Calculated properties

Crystal & Case & Functional & Remark & Result \\
\hline
monoclinic HfO2 & Nb_Hf-N_O associate, q = +1, S = 1/2, 3-fold coordinated O site with a mean Hf–O distance of 2.08 Å, approximate C1 symmetry & HSE06 & this charge is never the stable one & net spin on all the Hf atoms 0.00 electrons; net spin on all the N atoms 0.83 electrons; net spin on all the Nb atoms -0.02 electrons; net spin on all the O atoms 0.19 electrons \\
bare Rh(111) & band of the wag of CH2 bonded to C and Rh (mixed with the rock of CH3 bonded to C; one mode per cell) at the reacting site after the step ZnEt2 → ZnEt* + Et*, 1.0 nm² cell & r2SCAN+rVV10 & the product may have lower forms & share of the named motion in the band 51 % \\
SiH2I2* → SiH2I* + I* on Ni/Si-terminated NiSi(111) with 1.9 EtCp/nm² preadsorbed & slab cell with a surface area of 1.54 nm² & rev-vdW-DF2 & not checked against measurements & reaction energy (each species adsorbed separately) -1.29 eV \\
theta-Al2O3 & H_i-N_O associate, Cs-symmetric center with net charge 0 at a 3-coordinated oxygen position & RPBE at r2SCAN's lattice & - & bond length H-N (at the defect) 1.016 Å; distance H···O (to the nearest acceptor that the defect's H faces) 2.184 Å \\